DFT results

* Zr₂V₃Al [#166], neutral vanadium-on-aluminum antisite, 24-atom cell, from the pure elements: DFT (PBEsol) formation energy 0.6 eV
* Zr₂NiAsP [#194], Ni_As⁰, 30-atom cell, from the pure elements: MACE-MPA-0 (machine-learned potential) formation energy 2.4 eV
* Ba₂MoO₄ [#139], Bᵢ⁰, 35-atom cell, from the pure elements: DFT (PBEsol) formation energy 6.7 eV
* Pb₄SSeTe₂ [#166], V_Pb⁰ (next to 3 Se and 3 Te), 32-atom cell, from the pure elements: MS-B86bl (remark: doubtful: it includes the strain energy of another functional's geometry) formation energy 2.0 eV
* MgTaPd6 [P4/mmm], neutral Ta vacancy, 32-atom cell, from the pure elements: PET-OMat-S (machine-learned potential) formation energy 3.6 eV
* Ti2Mo2S5Te3 [P3m1], neutral S vacancy (site 4 of 5), 36-atom cell, from the pure elements: HSE06 hybrid DFT (remark: doubtful: it includes the strain energy of another functional's geometry) formation energy 3.1 eV
* ordered Ge₀.₂₅Si₀.₇₅ [#6], V_Si⁰ (site 2 of 12), 32-atom cell, Ge-rich: HSE06 hybrid DFT (remark: doubtful: it includes the strain energy of another functional's geometry) formation energy 2.9 eV
* La₂RuN₃ [#71], V_N⁰ (next to 2 Ru), 30-atom cell, from the pure elements: HSE06 hybrid DFT (remark: doubtful: it includes the strain energy of another functional's geometry) formation energy 0.7 eV
* LaAuAl [#44], La_Au⁰, 24-atom cell, from the pure elements: DFT (PBEsol) formation energy 2.6 eV
* MoO₃ [#52], V_O⁰ (next to 1 Mo), 32-atom cell, O-rich: DFT (PBEsol) formation energy 3.3 eV
* Pd₄Ge [#65], Hᵢ⁰, 30-atom cell, Ge-rich: DFT (PBEsol) formation energy -0.3 eV
* RuNi₄ [#87], Cᵢ⁰, 30-atom cell, Ru-rich: HSE06 hybrid DFT (remark: doubtful: it includes the strain energy of another functional's geometry) formation energy 0.4 eV
* YRu₂GeP [#107], V_Ru⁰, 25-atom cell, from the pure elements: r2SCAN meta-GGA formation energy 1.8 eV
* pyrite-type PdN2 [Pa-3], neutral Pd vacancy, 48-atom cell, Pd-rich: r2SCAN meta-GGA (remark: doubtful) formation energy -0.3 eV
* Lu₄B₃C₄ [#10], V_Lu⁰ (5-fold site), 44-atom cell, from the pure elements: OFR2 (remark: doubtful: it includes the strain energy of another functional's geometry) formation energy 5.6 eV
* Au₄In₃Sn₃Sb₂ [#8], V_Sb⁰ (site 2 of 2), 36-atom cell, from the pure elements: HSE06 hybrid DFT (remark: doubtful: it includes the strain energy of another functional's geometry) formation energy -0.3 eV